KNaEuNbO5 [P4/nmm], at 300 K; r²SCAN; lattice component of thermal conductivity (κ<sub>l</sub>): 3.2 W/(m K); κ<sub>L</sub> (isotopically pure): 3.2 W/(m K); lattice thermal conductivity κ<sub>L</sub> for 100 nm grains: 2.3 W/(m K); lattice thermal diffusivity: 1.4 mm²/s; C<sub>V</sub> per unit volume: 2.29 MJ/(m³ K); heat-capacity-weighted anharmonic linewidth-to-frequency ratio in percent: 4.2
ZnCr<sub>5</sub>S<sub>8</sub> [I-4m2], absolute temperature 600 K; r²SCAN; lattice component of thermal conductivity (κ<sub>l</sub>): 5.6 W/(m K); κ<sub>L</sub> (isotopically pure): 5.7 W/(m K); lattice thermal conductivity κ<sub>L</sub> for 100 nm grains: 3.5 W/(m K); lattice thermal diffusivity: 2.5 mm²/s; C<sub>V</sub> per unit volume: 2.23 MJ/(m³ K); heat-capacity-weighted anharmonic linewidth-to-frequency ratio in percent: 1.6